First-principles data

rev-vdW-DF2 run on surface step cyclo[CH(SiCl3)CHCHCHCH]* → (Cp)* + SiCl3* on the Si-terminated C54-TiSi2(111) surface (remark: a lower path, on which other bonds change too, may exist) finished: Si-C bond length in the transition state (breaking bond) = 2.25 Å, TS imaginary mode frequency with a frozen slab (absolute value) = 85 cm-1, transition-state net Bader charge of the adsorbate = -1.14 e, E_ZPE(TS) − E_ZPE(IS) = -0.07 eV